First-principles data

Calculations on one added atom of beryllium in B2Nb (P6/mmm) (B-site kick-out, with the displaced B kept in the cell) with DFT (r2SCAN) yield a magnetic moment of Be of 0 μB, a relaxation volume of 12.9 Å³ and a shortest Be-B distance of 1.89 Å.

Calculations on an O atom (bonded to 4 In; 3.57 Å from the defect) at two interstitial H from a split H2 (charge 0; as one H on metal and a hydroxyl; the metals nearest to either H are In at 1.8 Å, Zn at 2.3 Å, Zn at 2.4 Å, In at 2.8 Å and In at 2.8 Å) in amorphous indium-zinc oxide (5:1 In:Zn) with DFT (r2SCAN) (remark: such values missed their lab check; a learned potential made the glass) yield a quadrupole coupling C_Q of ¹⁷O of 3.39 MHz and a field-gradient asymmetry η of 0.46.

Calculations on Mo60N15O25 with an amorphous structure (melt-quench model) with DFT (PBEsol) (remark: a learned potential made the glass) yield a density of states at the Fermi level of 0.49 states/(eV atom).

Calculations on an O atom (bonded to 4 Zn; 3.66 Å from the defect) at an O vacancy holding two H (charge +2; as one H on metal and a hydroxyl; the missing O was bonded to 1 In and 3 Zn; nearest metals In at 1.9 Å, Zn at 2.2 Å, Zn at 2.2 Å, Zn at 2.3 Å and In at 3.3 Å) in amorphous indium-zinc oxide (1:3 In:Zn) with DFT (r2SCAN) (remark: not checked against measurements; a learned potential made the glass; without the cell's charged background, about 0.2 eV higher per unit of positive charge; with the core hole its sign may differ) yield an initial-state O 1s binding-energy shift (relative to its element's mean in the defect-free film) of 0.12 eV and an initial-state O 1s binding-energy shift (relative to the same atom without the defect) of 0.09 eV.

Calculations on a surface Rh atom (bonded to 9 Rh, and to 2 C of the adsorbate; 0.2 Å above the adsorbate-free surface's top heavy atom) beside the adsorbed product of the step Et* → CH2=CH2* + H* (earlier: Et is adsorbed alone) on bare Rh(111) slab (adsorption density 1.01 nm⁻²) with r2SCAN ΔSCF on r2SCAN+rVV10 geometries (remark: the product may have lower forms) yield a core-level Rh 3d5/2 binding energy (from the Fermi level, calibrated to one measured line) of 307.25 eV, a core-level Rh 3d5/2 binding-energy shift (relative to the substrate's own line) of 0.03 eV, an initial-state part of the Rh 3d5/2 shift (relative to the substrate's own line) of -0.24 eV and a final-state (screening) part of the Rh 3d5/2 shift (relative to the substrate's own line) of 0.27 eV.

Calculations on an In atom (bonded to 5 O; 2.69 Å from the defect) at interstitial H (charge -1; as a hydroxyl; nearest metals In at 2.6 Å, In at 2.7 Å, In at 2.8 Å, Zn at 3.2 Å and In at 3.2 Å) in amorphous 4:1:1 indium-gallium-zinc oxide with DFT (r2SCAN) (remark: not checked against measurements; a learned potential made the glass; it may ionize in a larger cell; metals trap two of the electrons, and in HSE06 such forms are almost never as stable as charge +1; without the cell's charged background, about 0.2 eV higher per unit of positive charge; with the core hole its sign may differ) yield an initial-state In 1s binding-energy shift (relative to its element's mean in the defect-free film) of 0.59 eV and an initial-state In 1s binding-energy shift (relative to the same atom without the defect) of 0.23 eV.

Calculations on the Si(OH)3-Ge(GeH3)3 + HO2⁻ reaction in aqueous solution (Si–Ge bond oxidation, SiGe cluster model) (explicit solvation by 3 extra waters, 1 molar etchant, oxidation in more than one elementary step) with ωB97M-V/C-PCM//B3LYP-D4 (remark: this method missed its lab check) yield a Gibbs energy of the first transition state relative to the separated reactants (Si-O forms, 25 °C) of 9.9 kJ/mol, a Gibbs energy of the intermediate relative to the separated reactants (adduct, 25 °C) of -15.3 kJ/mol, a Gibbs energy of the second transition state relative to the separated reactants (Ge-O forms, Si-Ge breaks, O-O breaks and H transfer, 25 °C) of -8.7 kJ/mol and a Gibbs energy of the product complex relative to the separated reactants (25 °C) of -453.5 kJ/mol.

With DFT (r2SCAN), we obtain for Ti replacing Hf neighboring Y replacing Hf in monoclinic HfO2 (most stable configuration of each charge state) (remark: the pair may not be bound; the supercell may bias an open shell's anisotropy; not checked against measurements) a lowest principal value of the elastic dipole (positive if it expands the crystal) (charge -2, Fermi level at the valence band top) of 4.6 eV, a middle principal value of the elastic dipole (positive if it expands the crystal) (charge -2, Fermi level at the valence band top) of 6.0 eV and a highest principal value of the elastic dipole (positive if it expands the crystal) (charge -2, Fermi level at the valence band top) of 14.9 eV.